Computed values

Calculations on the (11-22) surface of Zr5Ge4 (P63/mcm) with DFT (r2SCAN) yield a work function Φ of 4.03 eV.
Calculations on the (121) surface of Zr6ZnO (P-1) with DFT (r2SCAN) yield a work function Φ of 3.85 eV.
With DFT (r2SCAN), we obtain for the (5-4-13) surface of NbW8 (R-3) a work function Φ of 4.21 eV.
Calculations on a hexagonal Zr2NbB6(11-26) slab (P6/mmm, #191) with DFT (r2SCAN) yield a work function Φ of 3.99 eV.